Calculated properties

Q: What does r²SCAN+rVV10 shifted to the HSE06 gap give for KLiNp$_2$Br$_8$ in P$\bar{1}$, #2?
A: The zero-frequency electronic refractive index is 1.81, the electronic part of the relative permittivity (ε$_{el}$) is 3.28, the 589 nm refractive index is 1.86, the optical anisotropy Δn in the long-wavelength limit is 0.108, the Δn at 589 nm is 0.137 and the Abbe number (ν$_d$) is 23.